Computed values

crystal & case & method & remark & enthalpy minus the summed enthalpies of the isolated reactants, all at 298 K [kJ mol⁻¹] \\
\hline
pre-reactive complex for the protonolysis reaction SiH$_3$N(CH$_3$)$_2$ + HCOOH → SiH$_3$OCHO + HN(CH$_3$)$_2$ in the gas phase & singlet & r2SCAN-D4//ωB97X-D3(BJ) & not checked against measurements & -43.7 \\
product complex (PC) of CH$_3$CH$_2$SH(g) + SiF(OSiH$_3$)$_3$(g) → HF(g) + Si(OSiH$_3$)$_3$(SCH$_2$CH$_3$)(g) & singlet; second reactant: a molecular model of a fluoride; surface modeled: silica & PW6B95-D3(BJ)//ωB97X-D3(BJ) & not checked against measurements & 59.2 \\
intermediate of the gas-phase ligand exchange Pt(MeCp)(CH3)3 + AlCl3 → Pt(CH3)3Cl + Al(MeCp)Cl2 & singlet, with both the old and the new bonds & PBE0-D3(BJ)//ωB97X-D3(BJ) & not checked against measurements & -97.4 \\
reactant complex of the gas-phase reaction HfCpCl3 + SiH(NH2)3 → HfHCpCl2 + SiCl(NH2)3 & singlet; second reactant: a molecular model of a hydride on nitride; surface modeled: silicon nitride & ωB97M-V//ωB97X-D3(BJ) & not checked against measurements & -69.1 \\
reactant complex of the gas-phase oxidative addition Ru(tmm)(CO)2 + CH3CH2I → Ru(C2H5)(tmm)I(CO)2 & singlet; tmm: trimethylenemethane & PBE0-D3(BJ)//ωB97X-D3(BJ) & not checked against measurements & -105.4 \\
post-reaction complex of the ligand exchange GaF$_3$ + SiH$_2$Cl$_2$ → GaHF$_2$ + SiHCl$_2$F in the gas phase & singlet & PBE0-D3(BJ)//ωB97X-D3(BJ) & not checked against measurements & -121.3 \\
pre-reactive complex for the protonolysis reaction InCl$_3$ + CH$_3$OH → In(CH$_3$O)Cl$_2$ + HCl in the gas phase & singlet & PW6B95-D3(BJ)//ωB97X-D3(BJ) & not checked against measurements & -83.1 \\
complex formed between CH$_3$CH$_2$OH and Si(NH$_2$)$_4$ in the gas phase before they react to yield NH$_3$ and Si(NH$_2$)$_3$(OCH$_2$CH$_3$) & singlet; second reactant: a molecular model of an amino group; surface modeled: silicon nitride & PW6B95-D3(BJ)//ωB97X-D3(BJ) & not checked against measurements & -27.2 \\
the reactant complex of the gas-phase reaction Si(CH3)2(N(CH3)2)2 + HOSiH2OSiH2OH → Si(CH3)2(N(CH3)2)(OSiH2OSiH2OH) + HN(CH3)2 & singlet; second reactant: a molecular model of a pair of neighbouring silanols; surface modeled: silica & r2SCAN-D4//ωB97X-D3(BJ) & not checked against measurements & -66.9 \\
reactant complex of the gas-phase abstraction Ir(MeCp)(chd) + O → Ir(cyclo[C(CH2)CHCHCHCH])(chd) + OH & triplet; chd: 1,3-cyclohexadiene & PBE0-D3(BJ)//ωB97X-D3(BJ) & not checked against measurements & -139.1 \\
reactant complex of the gas-phase ligand exchange NbH3Cp2 + Al(CH3)3 → NbH2(CH3)Cp2 + AlH(CH3)2 & singlet & r2SCAN-D4//ωB97X-D3(BJ) & not checked against measurements & -68.2 \\
the reactant complex of the gas-phase abstraction Pt(MeCp)(CH3)3 + NH2 → Pt(MeCp)(CH2)(CH3)2 + NH3 & doublet & PW6B95-D3(BJ)//ωB97X-D3(BJ) & not checked against measurements & -11.2 \\
the reactant complex of the gas-phase abstraction Ru(chd)(CO)3 + OH → Ru(cyclo[CH2CHCHCHCHCH])(CO)3 + H2O & doublet; chd: 1,3-cyclohexadiene & ωB97M-V//ωB97X-D3(BJ) (ωB97X-V for some structures) & not checked against measurements & -113.6 \\
product complex of the gas-phase protolysis Sc(N(CH3)2)3 + HCl → Sc(N(CH3)2)2Cl + HN(CH3)2 & singlet & PW6B95-D3(BJ)//ωB97X-D3(BJ) & not checked against measurements & -258.2 \\
pre-reaction complex for the gas-phase abstraction reaction MoCl$_4$ + SiH$_3$ → MoCl$_3$ + SiH$_3$Cl & quartet & r2SCAN-D4//ωB97X-D3(BJ) & not checked against measurements & -49.3 \\
IrF$_5$···HF complex in the exit channel of the gas-phase abstraction reaction between IrF$_6$ and atomic hydrogen & triplet & ωB97M-V//ωB97X-D3(BJ) & not checked against measurements; strong spin-orbit coupling is left out & -353.7 \\
intermediate formed when IrF$_6$ undergoes gas-phase ligand exchange with BH$_3$ to yield IrHF$_5$ and BH$_2$F & quartet, whose only reacting bonds are the old Ir-F and the new B-F & r2SCAN-D4//ωB97X-D3(BJ) & not checked against measurements; strong spin-orbit coupling is left out & -17.7 \\
post-reaction complex of the ligand exchange TaBr$_5$ + Al(CH$_3$)$_3$ → Ta(CH$_3$)Br$_4$ + Al(CH$_3$)$_2$Br in the gas phase & singlet & PBE0-D3(BJ)//ωB97X-D3(BJ) & not checked against measurements & -114.5 \\
reactant complex of the gas-phase reaction Hf(CH3O)3Cp + cyclo[OSiH2OSiH2OSiH2] → Hf(OSiH2OSiH2OSiH2OCH3)(CH3O)2Cp & singlet; second reactant: a molecular model of a siloxane ring of three Si; surface modeled: silica & ωB97M-V//ωB97X-D3(BJ) & not checked against measurements & -63.5 \\
the product complex of the gas-phase ligand exchange Pt(acac)2 + BH3 → PtH(acac) + BH2OC(CH3)(CHC(CH3)(O)) & singlet; acac: acetylacetonate & ωB97M-V//ωB97X-D3(BJ) & not checked against measurements & -161.8 \\
reactant complex of the gas-phase reaction MoO2Br2 + Si(NH2)4 → MoO2(NHSi(NH2)3)Br + HBr & singlet; second reactant: a molecular model of an amino group; surface modeled: silicon nitride & ωB97M-V//ωB97X-D3(BJ) & not checked against measurements & -110.2 \\
reactant complex of the gas-phase protolysis Co(tmeda)Cl2 + CH3OH → Co(tmeda)(CH3O)Cl + HCl & quartet; tmeda: tetramethylethylenediamine & PW6B95-D3(BJ)//ωB97X-D3(BJ) & not checked against measurements & -47.9 \\
an intermediate of the gas-phase ligand exchange RhCl(CO)2 + AlH3 → RhH(CO)2 + AlH2Cl & singlet, with both the old and the new bonds & PBE0-D3(BJ)//ωB97X-D3(BJ) & not checked against measurements & -241.8 \\
an intermediate of the gas-phase ligand exchange Cu(P(CH3)3)(acac) + AlH3 → CuH(P(CH3)3) + AlH2(acac) & singlet, with both the old and the new bonds; acac: acetylacetonate & PW6B95-D3(BJ)//ωB97X-D3(BJ) & not checked against measurements & -167.2 \\
pre-reaction complex of the gas-phase ligand exchange MoO$_2$F$_2$ + AlH(CH$_3$)$_2$ → MoH(O)$_2$F + Al(CH$_3$)$_2$F & singlet & PBE0-D3(BJ)//ωB97X-D3(BJ) & not checked against measurements & -137.0 \\
product complex of the gas-phase reaction Hf(CH3)2Cp2 + SiH(OSiH3)3 → HfH(CH3)Cp2 + Si(CH3)(OSiH3)3 & singlet; second reactant: a molecular model of a hydride; surface modeled: silica & PBE0-D3(BJ)//ωB97X-D3(BJ) & not checked against measurements & -65.4 \\
complex formed between Hf(CH$_3$CH$_2$NCH$_3$)$_4$ and SiH$_3$OH in the gas phase before they react to yield Hf(CH$_3$CH$_2$NCH$_3$)$_3$(OSiH$_3$) and CH$_3$CH$_2$NHCH$_3$ & singlet; second reactant: a molecular model of a lone silanol, in its smallest model; surface modeled: silica & r2SCAN-D4//ωB97X-D3(BJ) & not checked against measurements & -61.7 \\
product complex of the gas-phase protolysis Pt(MeCp)(CH3)3 + HCOOH → Pt(HCOO)(CH3)3 + MeCpH & singlet; MeCpH: 1-methylcyclopentadiene & ωB97M-V//ωB97X-D3(BJ) & not checked against measurements & -26.2 \\
the product complex of the gas-phase reaction CoCp2 + Si(OH)4 → Co(OSi(OH)3)Cp + CpH & doublet; second reactant: a molecular model of a silanol, in a model with no Si-H; surface modeled: silica & PBE0-D3(BJ)//ωB97X-D3(BJ) & not checked against measurements & 27.1 \\
reactant-side complex (gas-phase ligand exchange, AlCl3 + Al(CH3)3 → Al(CH3)Cl2 + Al(CH3)2Cl) & spin-zero state & r2SCAN-D4//ωB97X-D3(BJ) & not checked against measurements & -54.5 \\
product complex of the gas-phase protolysis Pt(MeCp)(CH3)3 + N2H4 → Pt(NH2NH)(CH3)3 + MeCpH & singlet; MeCpH: 1-methylcyclopentadiene & r2SCAN-D4//ωB97X-D3(BJ) & not checked against measurements & 42.3 \\
pre-reaction complex for the gas-phase abstraction reaction HfI$_4$ + SiH$_3$ → HfI$_3$ + SiH$_3$I & doublet & PBE0-D3(BJ)//ωB97X-D3(BJ) & not checked against measurements; strong spin-orbit coupling is left out & -46.8 \\